DFT results

* ZnTe doped to 10^18.3 cm⁻³ with arsenic, grown at 1000 °C in 10^−1 bar of hydrogen with the anion chemical potential a fraction 0.45 of the way from the anion-poor to the anion-rich limit, and subsequently annealed at 500 °C: VASP (PBEsol) log₁₀ of the free-hole density nh in cm⁻³ 18.88, acceptor level above the valence band maximum 0.0447 eV, log₁₀ solid solubility (cm⁻³) 20.29, dopant supersaturation -0.853 eV